Computed values

HSE06 with spin-orbit coupling run on In4Cu3AgTe8 in P1, #1 finished: computed band-gap energy = 0.75 eV
r2SCAN+rVV10 run on BPS4 in I222, (001) surface finished: specific surface energy = 0.13 J/m²
revTPSS run on TcY8Si7O28 in Cm, #8 finished: atomic volume = 13.4 Å^3/atom
r2SCAN meta-GGA run on Co6Nb3Ta4 in R-3m, #166 finished: E_form = -0.12 eV/atom
HSE06 hybrid DFT run on ZrK2Ge2O7 in C2/c, #15 finished: computed band-gap energy = 5.95 eV
DFT (PBEsol) run on AlMgSi in Pnma, #62, (013)-oriented surface finished: electron work function = 3.89 eV
HSE06 hybrid DFT run on GaNdBaO4 in P212121, #19 (remark: without spin-orbit coupling) finished: smallest HSE06 direct gap between the first and second conduction bands near the band edge (up to 5 eV) = 0.02 eV
r2SCAN meta-GGA run on In5Co2Hf4 in P2/m, #10 finished: highest magnetic moment on any atom = 0.92 μB, net magnetization = 0.00 T, abs((N_↑ − N_↓)/(N_↑ + N_↓)) at EF = 0.00 %, energy by which FM order is favored over the best competing order = -25 meV per magnetic atom
HSE06 hybrid DFT run on Na2AsS3 in C2/m, #12 finished: net spin moment = 0.00 μ_B/atom
r2SCAN+rVV10 run on Bi2In2K in P-6m2, #187, (0001)-oriented surface finished: electron work function = 2.00 eV
r2SCAN+U run on V2HfO6 in Pbcn, #60 finished: net spin moment = 0.22 μ_B/atom
r2SCAN meta-GGA run on CaY2Ge4O12 in Cmme finished: bulk elastic modulus = 124 GPa
r2SCAN+rVV10 run on Ge8Se7S in P-1, #2 finished: bulk elastic modulus = 29 GPa
r2SCAN meta-GGA run on Eu3Ge5 in P-62m, #189, (10-10)-oriented surface (remark: on the EuGe side of (10−10), N next to Eu, H to Ge) finished: r2SCAN dissociative adsorption energy of NH3 (adjacent fragments) = -0.78 eV
r2SCAN meta-GGA run on MgPt7(SO4)8 in P-1, (102) surface (remark: may be polar) finished: specific surface energy = 0.52 J/m²
r2SCAN+D4 run on Mo2ZrO8 in C2/m, #12, (001)-oriented surface finished: specific surface energy = 0.22 J/m²
HSE06 hybrid DFT run on olivine-type Ca2SiS4 finished: computed band-gap energy = 4.25 eV
the study of a defect (r2SCAN, against HSE06's band edges) run on HgCu2GeSeS3 in Cm, #8, molybdenum-for-copper substitution (Mo_Cu) finished: E_form (mid-gap Fermi level, growth conditions favoring the defect) = 2.82 eV
r2SCAN meta-GGA run on Sc2Ge in Pnma, #62, (013)-oriented surface finished: specific surface energy = 1.34 J/m²
r2SCAN+rVV10 run on Zn2SiO5 in Imm2, #44 finished: bulk elastic modulus = 103 GPa
r2SCAN meta-GGA run on Pd5BaSi2 in Immm, #71 finished: shear modulus = 40 GPa, E = 105 GPa
r2SCAN meta-GGA run on Pd9Ba2Sb3 in C2/c, #15, boron interstitial (B_i) finished: B binding energy (one added atom) = -0.37 eV, partial atomic volume of a single added B atom = 24.4 Å3, change in total cell magnetisation on addition of one boron atom = 0.00 μB
HSE06, as a correction to r2SCAN+rVV10 run on LN-type SnZnO3, (11-20)-oriented surface finished: ionization potential from the HSE06 hybrid functional = 8.66 eV, EA (HSE06) = 5.45 eV
r2SCAN with independent particles and HSE06's gap, at long wavelengths run on MgSb2O6 in P42/mnm, gap: HSE06, wavelength: 589, thickness: 500 finished: zero-frequency IPA refractive index n(0) = 1.88, long-wavelength birefringence in the independent-particle approximation = 0.079; vs experiment: refractive index = 1.885 (bystromite, at 589 nm)
r2SCAN+rVV10 run on TaSrO2N in P4/mmm, #123 finished: E_form = -2.67 eV/atom
HSE06+D3 run on Na2GeTeO6 in P-31c finished: computed band-gap energy = 5.19 eV
DFT (PBEsol) run on Ir2La3 in R-3, #148, (0001)-oriented surface finished: electron work function = 2.72 eV
r2SCAN+U run on FeLa2O5 in Pnma, #62 finished: E_form = -2.91 eV/atom
r2SCAN meta-GGA run on ReVO4 in C2/m, #12 finished: computed band-gap energy = 0.00 eV
a search for hops corrected in HSE06 (with a learned potential, which alone relaxed some or all structures) run on Ba2InRuO6 in P-3m1 (remark: here with no correction for the supercell's size) finished: HSE06 hybrid-functional diffusion barrier of oxygen vacancies along the easiest route = 1.38 eV
HSE06 hybrid DFT run on Zn4B6O13 in I-43m finished: net spin moment = 0.00 μ_B/atom
r2SCAN meta-GGA run on GaHg2AgS4 in I-42m, #121, neutral silver monovacancy (V_Ag), Ag-rich finished: E_form = 1.04 eV